Calculated properties

At the PBE level, the (010) surface of CuGaSSe (Cc) (3.9 Å film) shows an ionization potential (IP) of 5.65 eV. At the LDA level, Mn substituting for Cr (site 3 of 3) in Ti<sub>3</sub>Cr<sub>3</sub>C<sub>2</sub>N<sub>4</sub> (No. 156) (dopant: Mn, 11.1%) shows a cell length a of 2.925 Å, a c-axis lattice parameter of 13.96 Å, a mean dopant–neighbour distance over the 6 closest atoms of 2.021 Å and a relative change in volume per atom of -0.014 %. According to r2SCAN, a neutral N vacancy (next to 4 Al and 2 Sc) in ScAl3N4 (Pm-3m) (32-atom cell) has a cell spin magnetic moment of 1 μB and a maximum local spin moment of 0.079 μB. At the HSE06@PBE level, the α-cristobalite germanium(IV) oxide (001) surface (14.4 Å thick) shows a calculated band gap of 4.11 eV. As measured, bulk GeO2 (rutile, P42/mnm) has a band gap of 4.68 eV. According to PBEsol, the Cu<sub>3</sub>In<sub>2</sub>AlO<sub>6</sub> (100) surface (No. 12) (5.1 Å thick) has a conduction band minimum below the vacuum level of 4.45 eV. According to PBEsol, the cotunnite strontium difluoride (010) surface (3.8 Å thick) has a conduction band minimum below the vacuum level of 1.49 eV. At the HSE06 level, In substituting for Hf (site 2 of 2) in ordered Hf<sub>0.75</sub>Zr<sub>0.25</sub>O<sub>2</sub> (No. 25) (1 of 6 replaced) (remark: doubtful) shows a cell spin magnetic moment of 0.001 μB and a maximum local spin moment of 0.115 μB. According to LAK, the wurtzite boron monophosphide (11-20) surface (8.0 Å thick) has a calculated band gap of 1.49 eV. In the lab, bulk BP (adamantine, F-43m) shows a band gap of 2.0 eV (300 K). According to PBE, KLiBiNbO6 (R3) has a ΔH<sub>f</sub> of -1.80 eV atom⁻¹. According to r2SCAN, MnCoB<sub>2</sub> (No. 26) has an electronic density of states near the Fermi level (within about 0.4 eV) of 0.446 states/eV per atom, a spin polarization around the Fermi energy of -45.12 % and a maximum local spin moment of 2.026 μB. According to PBEsol, the (11-20) surface of HfZr (P-6m2) (4.8 Å film) has an electronic density of states near the Fermi level (within about 0.2 eV) of 1.346 states/eV per atom. According to HSE06@PBE, a 2D form of ordered AlTe<sub>0.5</sub>Se<sub>0.5</sub> (No. 160) (N = 3 layers) has a calculated band gap of 1.72 eV. At the PBE level, the rutile titanium(IV) oxide (001) surface (No. 136) (5.8 Å thick) (remark: doubtful: it includes the strain energy of another functional's geometry) shows a surface energy σ of 0.91 J m-2. Measurements on TiO2 (rutile, P42/mnm) find a mean surface energy of 2.2 J/m² (calorimetry). At the PBEsol level, Nb substituting for Hf in HfAu<sub>2</sub> (No. 139) (1 of 9 replaced) shows an electronic density of states near the Fermi level (within about 0.4 eV) of 0.470 states/eV per atom. According to PBE+D3(BJ), a sheet of rhombohedral Bi2Se3 (R-3m) (3 layers) (remark: doubtful) has a harmonic average of the effective mass of holes over crystal directions of 1.900 m₀. According to PBE, Mg<sub>2</sub>ZnO<sub>3</sub> (No. 71) has an atomic volume of 9.8 Å3/atom.